Calculated properties

r2SCAN gives aluminum arsenate (AlAsO4) (Cmmm, orthorhombic) (temperature: 300) a c-axis lattice thermal conductivity at room temperature from the Boltzmann transport equation with r2SCAN of 69.10 W/mK.